Pd (space group R-3m), (0001) surface, 20.4 Å film by PBEsol => work function Φ 5.42 eV; vs measured: Pd (Fm-3m): work function = 5.12 eV (given as chemical potential of solid metal)
BaMg, (101)-oriented film, about 12 Å thick, with Ca for the outermost Ba by v2-sregTM => mean density of states in a window of roughly ±0.2 eV centred on EF 0.964 states/eV per atom
M-yttrium orthotantalate, Ru atom occupying a Ta lattice site (RuTa), 1 in 4 by HSE06 (remark: doubtful: it includes the strain energy of another functional's geometry) => substitution energy E_sub 7.97 eV
LaRu2Sb2, (101) film, about 8 Å thick (on the ordered crystal's own axes), with As for the outermost Sb by HSE06 => mean density of states in a window of roughly ±0.2 eV centred on EF 0.281 states/eV per atom, spin polarisation of the electronic states near the Fermi level -14.62 %, highest spin magnetic moment among all atomic sites 0.744 μ_B
HfO2 (space group P42/nmc) by MVS => theoretical width of the largest electronic gap close to EF 5.500 eV, theoretical occupied-unoccupied gap 5.500 eV; vs measured: HfO2 (phase not stated): band gap = 5.9 eV
Lu2S2Te (space group Immm), (010) surface plane, 5.2 Å film by LDA (remark: doubtful: it includes the strain energy of another functional's geometry) => γ_surf 0.48 J/m2
RbBi2Br7 (space group P-1) by r²SCAN (remark: doubtful: it includes the strain energy of another functional's geometry) => ΔEf -1.21 eV/atom
HfPt2S3Se3 (space group Cm), nanosheet, 2 layers by HSE06+D3 (remark: doubtful) => ionisation energy 6.05 eV